We ran HSE06 ΔSCF on r2SCAN+rVV10 geometries on a surface O atom (bonded to H and 3 La, and to Hf of the adsorbate; donating an H bond to O; 0.1 Å below the adsorbate-free surface's top heavy atom) beside the adsorbed product of the step O-Hf(NMe2)3* + H2O → O-Hf(NMe2)2(OH)* + HNMe2 (earlier: Hf(NMe2)4 binds at O-H and loses NMe2 as HNMe2) on hydroxylated (0001) slab of hexagonal La2O3 (OH coverage: 10.0 nm⁻²) (coverage 0.83 × 10¹⁴ cm⁻²) (remark: its lab check passed, but had no case like this; one of several forms of this termination; the surface is metastable, as it has a lower form; the substrate's O line converged slowly; the product may have lower forms; a little less sure, as it converged slowly) and found that its O 1s binding energy shift relative to the substrate peak is 2.20 eV.

When a random atom in indium gallium oxide (amorphous, 3 In per 1 Ga) (defect-free) is calculated with LAK ΔSCF on r2SCAN geometries (remark: not checked against measurements; a learned potential made the glass), the O 1s ⟨ΔEb⟩ over the 11 sites with bonds to 3 In (zero at the mean O binding energy of the film without defects) is -0.29 eV, the O 1s core-level binding energy shift relative to the O average in the defect-free film, averaged over the 16 sites bonded to 3 In and 1 Ga is 0.32 eV, the O 1s ⟨ΔEb⟩ over the 11 sites with bonds to 4 In (zero at the mean O binding energy of the film without defects) is 0.07 eV and the O 1s core-level binding energy shift relative to the O average in the defect-free film, averaged over the 8 sites bonded to 1 In and 2 Ga is 0.04 eV.

We ran PBEsol ΔSCF on HSE06 geometries on an added O atom (bonded to 2 Si at 1.62 Å with an angle of 162°; 3.5 Å into the Si from the Si/SiO2 interface at the channel's upper face) at interstitial O (charge 0; 3.5 Å into the Si from the Si/SiO2 interface at the channel's upper face) in a stack of HfO2/SiO2 on Si(001) (remark: atoms' shifts narrowly missed their lab check; one small model of the interface; includes this model's interface dipole) and found that its O 1s XPS peak shift on the binding-energy scale, measured from the mean position inside the defect-free amorphous SiO2 covering the top of the channel is -1.40 eV, its initial-state part of the O 1s shift relative to the mean line inside the amorphous SiO2 on the channel's upper face without the defect is -0.18 eV and its relaxation (final-state) component of the O 1s BE shift with respect to the mean line in the undefected amorphous SiO2 on the channel's upper face is -1.22 eV.

When an O atom (neighbours Zn at 1.98 Å (which has 4 O), Zn at 1.98 Å (4 O), Zn at 2.09 Å (4 O), In at 2.10 Å (5 O); 2.54 Å from the defect) at an O vacancy (charge +2; the missing O was bonded to 1 In, 1 Ga and 2 Zn; nearest metals Zn at 2.1 Å, Zn at 2.3 Å, In at 2.4 Å, Ga at 2.4 Å and Zn at 3.3 Å) in amorphous 2:1:3 indium-gallium-zinc oxide is calculated with r2SCAN ΔSCF (remark: not checked against measurements; a learned potential made the glass; without the cell's charged background, about 0.2 eV higher per unit of positive charge), the EB(O 1s) − ⟨EB(O 1s, defect-free film)⟩ is 0.34 eV.

When an O atom (bonded to 4 Hf at 2.11 to 2.37 Å; 3.7 Å from the defect's centre; 4.3 Å into the monoclinic HfO2(001) from the electrode's outer plane) at H on O's site (1.6 Å into the monoclinic HfO2(001) from the electrode's outer plane) in a stack of Ti3AlC(001)/monoclinic HfO2(001)/Ti3AlC(001) is calculated with PBEsol ΔSCF on r2SCAN geometries (remark: atoms' shifts narrowly missed their lab check; one small model of the interface; the stack's own moments are left out), the O 1s binding energy shift with respect to the same atom without the defect is -0.33 eV, the O 1s initial-state shift referenced to the same atom without the defect is -0.26 eV and the contribution of final-state screening to the oxygen 1s XPS shift compared with the same atom without the defect is -0.07 eV.

When an O atom (neighbours Ga at 1.79 Å (which has 3 O), Ga at 1.87 Å (4 O), Zn at 2.01 Å (4 O); 3.62 Å from the defect) at an O vacancy (charge +2; the missing O was bonded to 1 In, 1 Ga and 1 Zn; nearest metals In at 2.1 Å, Zn at 2.3 Å, Ga at 2.6 Å, Ga at 3.7 Å and Ga at 3.9 Å) in amorphous In-Ga-Zn oxide (In:Ga:Zn = 1:2:1) is calculated with LAK ΔSCF on r2SCAN geometries (remark: not checked against measurements; a learned potential made the glass; without the cell's charged background, about 0.2 eV higher per unit of positive charge), the EB(O 1s) − ⟨EB(O 1s, defect-free film)⟩ is 0.68 eV.

We ran r2SCAN ΔSCF on r2SCAN+rVV10 geometries on an O atom (bonded to As and 2 Ga of the surface) of reacted O3 (split into O2 (on As and Ga) and O (on As and Ga)) on clean In0.5Ga0.5As(110) surface (coverage 0.69 × 10¹⁴ cm⁻²) (remark: not checked against measurements; the alloy is an ordered stand-in; other products may be lower) and found that its O 1s binding energy minus that of O bonded to O in gaseous O3 is -6.19 eV, its initial-state part of the O 1s XPS chemical shift relative to oxygen bonded to one neighboring oxygen in O3 vapor is -2.40 eV and its ΔBE_final-state(O 1s) relative to O bonded to O in O3(g) is -3.79 eV.

We ran PBEsol ΔSCF on HSE06 geometries on an O atom (bonded to 3 Hf at 2.02 to 2.22 Å; 2.2 Å from the defect's centre; 3.1 Å into the monoclinic HfO2 from the interface) at an O vacancy (charge +2; 2.5 Å into the monoclinic HfO2 from the interface) in a stack of monoclinic HfO2(001) slab supported on non-crystalline SiO2 (remark: atoms' shifts narrowly missed their lab check; one small model of the interface) and found that its O 1s binding energy shift with respect to the same atom without the defect is 0.84 eV, its O 1s initial-state shift referenced to the same atom without the defect is 0.88 eV and its contribution of final-state screening to the oxygen 1s XPS shift compared with the same atom without the defect is -0.04 eV.

We ran PBEsol ΔSCF on r2SCAN geometries on the V(O)–Hf(Si) complex in α-quartz silica (charge +2, atom: O with 1 Si at 1.61 Å and 1 Hf at 1.94 Å, 1.9 Å from the defect) (remark: such values missed their lab check; an unsure alignment) and found that its binding-energy shift of the O 1s photoemission peak from its position in the defect-free material is 0.47 eV.

We ran LAK ΔSCF on r2SCAN geometries on an O atom (neighbours In at 2.09 Å (which has 6 O), In at 2.19 Å (6 O), In at 2.25 Å (5 O); 2.56 Å from the defect) at interstitial H (charge -1; as H on metal; nearest metals In at 1.8 Å, In at 1.9 Å, Zn at 2.6 Å, In at 3.2 Å and Zn at 3.5 Å) in indium zinc oxide (amorphous, 2 In per 1 Zn) (remark: not checked against measurements; a learned potential made the glass; usually not the lowest form at this charge; without the cell's charged background, about 0.2 eV higher per unit of positive charge) and found that its EB(O 1s) − ⟨EB(O 1s, defect-free film)⟩ is -1.04 eV.

We ran r2SCAN ΔSCF on HSE06 geometries on an O atom (bonded to 3 Hf at 2.06 to 2.40 Å; 1.9 Å from the defect's centre; 1.6 Å into the amorphous HfO2 from the interface) at an O vacancy (charge +2; at the interface) in a stack of amorphous HfO2 film on amorphous In2O3 (remark: atoms' shifts narrowly missed their lab check; one small model of the interface; includes a wider rearrangement of the stack; includes this model's interface dipole) and found that its O 1s binding energy shift relative to the average inside the defect-free amorphous In2O3 is 0.65 eV.

We ran PBEsol ΔSCF on r2SCAN geometries on the Mg(Hf)–In(Hf) complex in monoclinic hafnium oxide (charge -1, atom: O with 1 O at 1.50 Å, 1 Mg at 2.06 Å and 1 Hf at 2.21 Å, 2.1 Å from the defect) (remark: such values missed their lab check; less sure, as charge may have moved towards the hole) and found that its O 1s XPS chemical shift vs. the equivalent site in the defect-free crystal is 1.77 eV and its O 1s core-level shift with respect to the site-averaged pristine bulk value is 1.53 eV.